Simulation summary

[PET-OMat-S (machine-learned potential)] GeSi2 (Fmmm), neutral Ge vacancy (next to 4 Si), 60-atom cell, Si-rich (remark: doubtful: this method may have relaxed the cell to another structure than the given one): formation energy = 3.33 eV
[OFR2] W2TiVO8 (P2/m), neutral O vacancy (next to 2 Ti and 1 W), 24-atom cell, from the pure elements (remark: not the ground state; doubtful: it includes the strain energy of another functional's geometry): formation energy = 6.23 eV
[PET-OMAD-S (machine-learned potential)] Ga6N3P2As (Pm), neutral nitrogen vacancy (site 3 of 3), 24-atom cell, from the pure elements: formation energy = 2.00 eV
[PBEsol] ordered Ge0.875Si0.125 (P2_1/m), neutral silicon-on-germanium antisite defect (site 5 of 7), 64-atom cell, Ge-rich: formation energy = -0.13 eV
[r2SCAN] Fe3Co4Si (I4/mmm), neutral Co vacancy, 32-atom cell, from the pure elements: formation energy = 1.70 eV
[r2SCAN+D3(BJ)] ordered Cd0.25Hg0.75Se0.75Te0.25 (R3m), neutral cadmium vacancy, 32-atom cell, from the pure elements (remark: doubtful): formation energy = 2.60 eV
[rev-vdW-DF2] Sr3Au2Sn2 (C2/m), neutral tin vacancy, 28-atom cell, from the pure elements (remark: doubtful: it includes the strain energy of another functional's geometry): formation energy = 1.42 eV
[r2SCAN] Bi3Se3O (P6_3/m), neutral bismuth-on-selenium antisite defect, 28-atom cell, from the pure elements (remark: doubtful): formation energy = 1.02 eV
[PET-OMat-S (machine-learned potential)] La8Si5As (I-4), neutral boron in an interstitial position, 28-atom cell, from the pure elements: formation energy = 0.66 eV
[mBEEF] AlSb (P4_2/mnm), neutral helium in an interstitial position, 32-atom cell, Al-rich (remark: doubtful: it includes the strain energy of another functional's geometry): formation energy = 0.41 eV
[HSE06] W2Ru5Ir (I4/mmm), neutral ruthenium vacancy (next to 8 Ru and 4 W), 32-atom cell, from the pure elements (remark: doubtful: it includes the strain energy of another functional's geometry): formation energy = 3.27 eV
[PET-OMat-S (machine-learned potential)] ordered Ga0.75Al0.25As0.5Sb0.5 (Cmm2), neutral arsenic vacancy, 32-atom cell, from the pure elements: formation energy = 2.90 eV
[SevenNet-l3i5 (machine-learned potential)] Zr2TiC2 (C2/m), neutral zirconium vacancy (5-fold site), 30-atom cell, from the pure elements: formation energy = 5.48 eV
[HSE06] Ti4Mo3Al9 (P4/mmm), neutral Ti vacancy (site 3 of 3), 32-atom cell, from the pure elements (remark: doubtful: it includes the strain energy of another functional's geometry): formation energy = 1.58 eV
[MS-B86bl] Sc4Al3N7 (C2/m), neutral aluminum vacancy (site 1 of 2), 42-atom cell, from the pure elements (remark: doubtful: it includes the strain energy of another functional's geometry): formation energy = 7.78 eV
[MS1] Ga5AlN3P3 (Cm), neutral gallium vacancy (next to 4 P), 36-atom cell, from the pure elements (remark: doubtful: it includes the strain energy of another functional's geometry): formation energy = 2.54 eV
[PET-MAD-S 1.6 (machine-learned potential)] TaMo2Si6 (C222), neutral Mo vacancy, 36-atom cell, from the pure elements: formation energy = 3.11 eV
[r2SCAN+D3(BJ)] ordered Sn0.5Ge0.5In2Se4 (R3m), neutral indium-on-selenium antisite defect (next to 1 Ge and 3 In), 28-atom cell, from the pure elements (remark: doubtful: it includes the strain energy of another functional's geometry): formation energy = 1.35 eV
[PBEsol] PtAlO4 (I4_1md), neutral platinum-on-aluminum antisite defect, 24-atom cell, from the pure elements: formation energy = 6.09 eV
[r2SCAN+SOC] SnGe3Si (Cm), neutral Ge-on-Si antisite (site 2 of 2), 30-atom cell, from the pure elements (remark: doubtful: it includes the strain energy of another functional's geometry): formation energy = -0.12 eV
[PBEsol] Sc3HfAl8 (Cm), neutral Hf-on-Sc antisite (next to 12 Al and 4 Sc), 36-atom cell, from the pure elements: formation energy = 0.15 eV
[PET-OMAD-S (machine-learned potential)] Ta13Mo3 (Amm2), neutral tantalum vacancy (site 5 of 7), 32-atom cell, Ta-rich: formation energy = 3.54 eV
[OFR2] Mg2IrAl3 (P6_3/mmc), neutral aluminum-on-magnesium antisite defect, 36-atom cell, from the pure elements (remark: doubtful: it includes the strain energy of another functional's geometry): formation energy = 0.51 eV
[vdW-DF-cx] PtZn2Al (P63/mmc), neutral Al-on-Zn antisite, 32-atom cell, from the pure elements (remark: doubtful: it includes the strain energy of another functional's geometry): formation energy = -0.39 eV